Within RPBE at r2SCAN's lattice, C at the O position complexed with N at the O position in ferroelectric orthorhombic HfO2 (charge +3, at a 3-fold site of O, C1 symmetry) (remark: the structure may be metastable in r2SCAN) is found to have a length of the defect's C-N bond of 1.285 Å.